First-principles data

## Hf0.5Zr0.5O2/SiO2 (IL)/Si(001), O atom (bonded to 1 H at 0.97 Å, 1 Si at 1.70 Å and 1 Zr at 2.22 Å; bonded to the added H; 2.3 Å into the amorphous SiO2 from the SiO2/Hf0.5Zr0.5O2 interface nearest the channel's lower face) at interstitial H (charge +1; 2.8 Å into the amorphous SiO2 from the SiO2/Hf0.5Zr0.5O2 interface nearest the channel's lower face) in a stack
PBEsol ΔSCF on HSE06 geometries results
remark: atoms' shifts narrowly missed their lab check; one small model of the interface; a final state kept from drawing electrons into an empty level
O 1s core-level shift relative to the same atom in the defect-free structure: 2.74 eV
initial-state component of the O 1s CLS vs. the same atom in the defect-free cell: 2.02 eV
core-hole screening contribution to the O 1s shift with respect to the same atom in the absence of the defect: 0.72 eV